When ScAgBi2 in P4/mmm is calculated with DFT-r2SCAN, the main component Vzz of the EFG tensor at Bi is 67.7 ×10²¹ V/m², the EFG asymmetry parameter η at the Bi site is 0.03, the magnitude of e²qQ/h at the Bi site is 691 MHz and the highest pure quadrupole resonance frequency of bismuth is 115 MHz.